Computed values

Compound  Space group  Case  Method  Remark  Result
alpha-As2Te3  C2/m  Gd on As's site, on the 4i site with 3 Te neighbours at a mean 2.67 Å, with the pure elements as reservoirs  rev-vdW-DF2 with HSE06 band edges  a lower state may be missing; the guest's 4f shell is frozen; not checked against measurements  defect formation enthalpy with the Fermi energy at midgap -3.09 eV; equilibrium charge state for a mid-gap Fermi level 0.00 e
tetragonal Zn2SnO4 (zinc orthostannate)  P4122  Mg replacing Sn (Mg_Sn), Δμ_i = 0 for all elements, relative to the elemental phases  r2SCAN with HSE06 band edges  not checked against measurements  defect formation enthalpy with the Fermi energy at midgap 1.21 eV; equilibrium charge state for a mid-gap Fermi level -1 e
cubic strontium titanate  Pm-3m  Er replacing Ti (Er_Ti), Δμ_i = 0 for all elements, relative to the elemental phases  HSE06  a hybrid suits this metal reservoir poorly; the guest's 4f shell is frozen; not checked against measurements  defect formation enthalpy with the Fermi energy at midgap 2.07 eV; equilibrium charge state for a mid-gap Fermi level -1 e; E_f(q = +1, E_F = E_VBM) 2.54 eV; E_f(q = -1, E_F = E_VBM) 3.74 eV
monoclinic arsenic triselenide  P21/c  vanadium replacing As, 4e site, 3 × Se at avg. 2.42 Å, all Δμ = 0 vs. the pure elements  HSE06  a hybrid suits this metal reservoir poorly; not checked against measurements  defect formation enthalpy with the Fermi energy at midgap -1.50 eV; equilibrium charge state for a mid-gap Fermi level 0.00 e; E_f(q = +1, E_F = E_VBM) -1.76 eV; E_f(q = 0, E_F = E_VBM) -1.50 eV; E_f(q = -1, E_F = E_VBM) -0.21 eV